Calculated properties

HSE06 on r2SCAN geometries predicts that an In atom (neighbours O at 2.02, 2.07, 2.12, 2.13 and 2.64 Å; nearest metal Zn at 3.03 Å; 2.85 Å from the defect) at interstitial H (charge +1; as a hydroxyl; nearest metals Ga at 2.3 Å, Ga at 2.3 Å, Zn at 2.5 Å, In at 2.9 Å and In at 3.0 Å) in low-density amorphous InGaZnO4 (5.53 g/cm³) (remark: such values missed their lab check, which had only other elements; a learned potential made the glass; includes a lasting rearrangement of the glass) has a quadrupole coupling C_Q of ¹¹⁵In of -323 MHz and a field-gradient asymmetry η of 0.22.
r²SCAN predicts that a Pd-on-Si substitution (Pd_Si) in α-quartz SiO2 (P3221) (total magnetization (μB): 2 for q = 0, 1 for q = -1, metastable minimum for q = 0) (remark: a lower state was found; this method missed its lab check) has a transition level above valence band (0/-1) of 2.24 eV and a transition level below conduction band (0/-1) of 4.37 eV.